Calculated properties

Q: What does r2SCAN+rVV10 give for triclinic C₁₄H₁₆N₂O₂S (space group P-1)?
A: The shear modulus is 7.8 GPa, the Young's modulus is 19.6 GPa, the Poisson ratio is 0.26, the density is 1.47 g/cm³, the hydrostatic bulk modulus is 13.0 GPa and the universal anisotropy index is 2.5.

Task: estimate the r²SCAN result for rhombohedral Y₈BSe₄S₃ (space group R-3m).
Answer: shear modulus 55.8 GPa, Young's modulus 137 GPa, Poisson ratio 0.23, density 5.24 g/cm³, hydrostatic bulk modulus 85.7 GPa and universal anisotropy index 0.64